reaction Rh(C2H4)2(acac)* → Rh(C2H4)(acac)* + C2H4* on Rh(111) precovered with 6.4 CH3 per nm², 1.57 nm² cell, acac: acetylacetonate | optB88-vdW//rev-vdW-DF2 (remark: the same calculation in rev-vdW-DF2 missed its lab check on clean surfaces' barriers; a lower path may have been missed; DFT didn't follow the whole path) | activation barrier from the adsorbed reactant 1.39 eV | energy of the transition state relative to the gas-phase reactant 0.09 eV